First-principles data

Q: What does DFT-r2SCAN give for PtAl₂ (platinum dialuminide) (space group Fm-3m) (fluorite structure, [111] tension at a constant hydrostatic pressure of 8 GPa, other stress components relaxed, stress and strain relative to the hydrostatic state) (remark: past the first instability in r2SCAN)?
A: The lowest vibrational frequency of a small supercell strained 10% in tension (rigid translations removed, imaginary shown as negative) is 0.74 THz, the lowest vibrational frequency of a small supercell strained 12.5% in tension (rigid translations removed, imaginary shown as negative) is -0.73 THz, the lowest vibrational frequency of a small supercell strained 18.8% in tension (rigid translations removed, imaginary shown as negative) is -1.85 THz and the lowest vibrational frequency of a small supercell strained 30% in tension (rigid translations removed, imaginary shown as negative) is -3.84 THz.

Task: estimate the DFT-r2SCAN result for AlN (aluminum nitride) (space group F-43m) (sheared along [1-10] on (111), cell otherwise free to relax).
Answer: lowest phonon frequency at 28% shear strain (small-supercell wavevectors, translational modes excluded, negative if imaginary) 5.89 THz

Q: What does DFT-r2SCAN give for TaAl₃ (tantalum trialuminide) (space group I4/mmm) (TiAl3-type (D022) structure, pulled in tension along [100] under a constant hydrostatic pressure of 4 GPa, other stresses allowed to relax, with stress and strain zeroed at the pressurized state)?
A: The lowest vibrational frequency of a small supercell strained 10% in tension (rigid translations removed, imaginary shown as negative) is 2.19 THz and the lowest vibrational frequency of a small supercell strained 12.5% in tension (rigid translations removed, imaginary shown as negative) is 1.39 THz.

Q: What does DFT-r2SCAN give for ZnO (zinc oxide) (space group P6₃mc) (wurtzite-type, equal biaxial tensile strain parallel to (10-10), out-of-plane lattice parameter optimized)?
A: The minimum phonon frequency over q-points commensurate with a small supercell at a biaxial strain of 8% (excluding acoustic modes at Γ, imaginary given as negative) is 2.09 THz and the minimum phonon frequency over q-points commensurate with a small supercell at a biaxial strain of 12% (excluding acoustic modes at Γ, imaginary given as negative) is 2.11 THz.

Task: estimate the DFT-r2SCAN result for IrO₂ (iridium oxide) (space group P4₂/mnm) (rutile-type lattice, shear plane (110), shear direction [001], with relaxation of all other stresses).
Answer: lowest phonon frequency at 21% shear strain (small-supercell wavevectors, translational modes excluded, negative if imaginary) 2.66 THz and lowest phonon frequency at 28% shear strain (small-supercell wavevectors, translational modes excluded, negative if imaginary) 2.51 THz

Q: What does DFT-r2SCAN give for SrF₂ (strontium fluoride) (space group Fm-3m) (cubic fluorite, shear plane (001), shear direction [100], all other σ_ij = 0)?
A: The lowest phonon frequency at 21% shear strain (small-supercell wavevectors, translational modes excluded, negative if imaginary) is 1.87 THz and the lowest phonon frequency at 24.5% shear strain (small-supercell wavevectors, translational modes excluded, negative if imaginary) is 1.05 THz.

Q: What does DFT-r2SCAN give for AlAs (space group F-43m) (in shear on (001) along [100], other stresses relaxed)?
A: The lowest phonon frequency at 31.5% shear strain (small-supercell wavevectors, translational modes excluded, negative if imaginary) is 2.05 THz.

Q: What does DFT-r2SCAN give for TiO₂ (titanium dioxide) (space group I4₁/amd) (anatase, [100] shear on (010) under otherwise stress-free conditions)?
A: The lowest phonon frequency at 14% shear strain (small-supercell wavevectors, translational modes excluded, negative if imaginary) is 2.31 THz.

Q: What does DFT-r2SCAN give for InAs (indium arsenide) (space group F-43m) (biaxial tension, ε_xx = ε_yy, σ_zz = 0, z ⊥ (110))?
A: The minimum phonon frequency over q-points commensurate with a small supercell at a biaxial strain of 14% (excluding acoustic modes at Γ, imaginary given as negative) is 1.00 THz.

Task: estimate the DFT-r2SCAN result for SiO2 (space group P41212) (α-cristobalite structure, in tension along [001], other stresses relaxed) (remark: past the first instability in r2SCAN).
Answer: lowest vibrational frequency of a small supercell strained 10% in tension (rigid translations removed, imaginary shown as negative) -2.04 THz, lowest vibrational frequency of a small supercell strained 12.5% in tension (rigid translations removed, imaginary shown as negative) -2.43 THz, lowest vibrational frequency of a small supercell strained 15% in tension (rigid translations removed, imaginary shown as negative) -2.61 THz, lowest vibrational frequency of a small supercell strained 17.5% in tension (rigid translations removed, imaginary shown as negative) -2.58 THz, lowest vibrational frequency of a small supercell strained 30% in tension (rigid translations removed, imaginary shown as negative) -2.98 THz and lowest vibrational frequency of a small supercell strained 50% in tension (rigid translations removed, imaginary shown as negative) -4.22 THz

Q: What does DFT-r2SCAN give for NbSi2 (space group P6222) (C40 structure, in shear on (0001) along [-12-10], other stresses relaxed)?
A: The min. optical phonon freq. (Γ point, 21% shear strain, imaginary if < 0) is 2.51 THz.

Q: What does r2SCAN+rVV10 give for P (phosphorus) (space group Cmce) (black phosphorus structure, a < c < b, shear on (010) along [101], other stresses relaxed)?
A: The lowest phonon frequency at 14% shear strain (small-supercell wavevectors, translational modes excluded, negative if imaginary) is 2.56 THz.

Q: What does DFT-r2SCAN give for Al₃Ir (space group P6₃/mmc) (Na₃As-type, (11-20)[1-100] shear, other stress components relaxed)?
A: The lowest phonon frequency at 18.7% shear strain (small-supercell wavevectors, translational modes excluded, negative if imaginary) is 1.35 THz.

Q: What does DFT-r2SCAN give for NbAl₃ (niobium trialuminide) (space group I4/mmm) (tI8 D0₂₂, shear loading on (110) toward [1-11], all other stresses relaxed)?
A: The lowest phonon frequency at 21% shear strain (small-supercell wavevectors, translational modes excluded, negative if imaginary) is -0.34 THz.

Q: What does DFT-r2SCAN give for CdTe (space group F-43m) (in tension along [211], other stresses relaxed)?
A: The lowest vibrational frequency of a small supercell strained 17.5% in tension (rigid translations removed, imaginary shown as negative) is 0.76 THz.

Q: What does DFT-r2SCAN give for Al₃Sc (scandium trialuminide) (space group Pm-3m) (L12, balanced biaxial stretching of the (111) plane (equal strains), normal direction free to relax)?
A: The minimum phonon frequency over q-points commensurate with a small supercell at a biaxial strain of 8% (excluding acoustic modes at Γ, imaginary given as negative) is 2.79 THz and the minimum phonon frequency over q-points commensurate with a small supercell at a biaxial strain of 10% (excluding acoustic modes at Γ, imaginary given as negative) is 1.51 THz.